[r2SCAN+rVV10] AcMgPbI [R-3m]: electron band mass = 0.49 m₀
[r2SCAN+rVV10] Cs2Rb2ZnBi2 [R-3m]: electron band mass = 0.25 m₀